Simulation summary

BEEF-vdW predicts that a S-for-O substitution in Ni1 O6 Ra1 Sr1 W1 in F4̄3m, No. 216 (sublattice concentration 1/24) (remark: not the ground state; doubtful: it includes the strain energy of another functional's geometry) has a substitutional energy of 3.38 eV.

MACE-MPA-0 (machine-learned potential) predicts that a Pt-for-Pd substitution (next to 4 Cr and 8 Pd) in Cr1 Ga1 Pd6 in P4/mmm, No. 123 (sublattice concentration 1/24) has a substitutional energy of -0.34 eV.

MACE-MPA-0+D3(BJ) (machine-learned potential) gives a Sb-for-P substitution (site 2 of 3) in As3 Ga7 N1 P3 in Cm, No. 8 (sublattice concentration 1/9) (remark: doubtful: the cells may differ in a second way, such as a distortion that only some of them made, so their differences needn't come from the stated change) a substitutional energy of 0.48 eV.

r2SCAN gives a Ni-for-Au substitution (next to 6 Ga and 3 Sc) in Au1 Ga1 Sc1 in P31m, No. 157 (sublattice concentration 1/9) a substitutional energy of 0.02 eV.

PET-OMat-S (machine-learned potential) gives an I-for-Se substitution in Mo2 S1 Se1 Te2 in P1, No. 1 (sublattice concentration 1/6) (remark: doubtful: it includes the strain energy of another functional's geometry) a substitutional energy of 1.35 eV.

HSE06 predicts that a Cr-for-Mg substitution in Mg1 O1 in Fm3̄m, No. 225 (sublattice concentration 1/27) (remark: doubtful: it includes the strain energy of another functional's geometry) has a substitutional energy of 2.40 eV.

r2SCAN+rVV10 predicts that a Si-for-Zn substitution in monoclinic ZnWO₄ (sublattice concentration 1/4) has a substitutional energy of 0.29 eV.

SevenNet-l3i5 (machine-learned potential) predicts that a Cl-for-N substitution in C1 Hf2 N1 Zr2 in Cmmm, No. 65 (sublattice concentration 1/4) has a substitutional energy of 2.25 eV.

BEEF-vdW gives Mn substituting for V (14-fold site) in V8W in I4/mmm (1 in 24) (remark: doubtful: it includes the strain energy of another functional's geometry) a substitutional energy of -0.51 eV.

SCAN predicts that a Ca-for-Mg substitution in beta-NaFeO2-type MgSiN₂ (sublattice concentration 1/8) (remark: doubtful: it includes the strain energy of another functional's geometry) has a substitutional energy of 0.42 eV.

LDA predicts that an As-for-Se substitution (next to 1 Bi and 5 Sb) in Bi2 Sb4 Se3 Te6 in P1, No. 1 (sublattice concentration 1/6) has a substitutional energy of 1.00 eV.

PBEsol predicts that a Bi-for-Si substitution in hexagonal WSi₂ in P6₂22, No. 180 (sublattice concentration 1/18) has a substitutional energy of 4.94 eV.